DFT results

Q: What does DFT (r2SCAN) give for TiNbC2 (R-3m)?
A: The ΔHf is -0.84 eV atom⁻¹.

Q: What does DFT (r2SCAN) give for kagome-staircase V2Mn3O8?
A: The ΔHf is -2.37 eV atom⁻¹.

Q: What does DFT (r2SCAN) give for OsHf4Sr23O32 (#65)?
A: The ΔHf is -3.04 eV atom⁻¹.

Q: What does DFT (r2SCAN) give for CaIrGe3 (I4mm)?
A: The ΔHf is -0.54 eV atom⁻¹.

Task: estimate the DFT (r2SCAN) result for InY3O (#221).
Answer: ΔHf -1.57 eV atom⁻¹

Q: What does r2SCAN+rVV10 give for Ag6SnF12 (R-3)?
A: The ΔHf is -1.66 eV atom⁻¹.

Task: estimate the DFT (r2SCAN) result for ScAg2In (Fm-3m).
Answer: ΔHf -0.34 eV atom⁻¹

Task: estimate the r2SCAN+U result for CrBiCa2O6 (#14).
Answer: ΔHf -2.36 eV atom⁻¹

Task: estimate the DFT (r2SCAN) result for SnMg7 (#187).
Answer: ΔHf -0.04 eV atom⁻¹

Task: estimate the DFT (r2SCAN) result for Sn2HfO6 (#58).
Answer: ΔHf -2.50 eV atom⁻¹

Q: What does DFT (r2SCAN) give for Ag3PSe4 (#31)?
A: The ΔHf is -0.16 eV atom⁻¹.

Q: What does r2SCAN+rVV10 give for CrBaF5 (#19)?
A: The ΔHf is -3.69 eV atom⁻¹.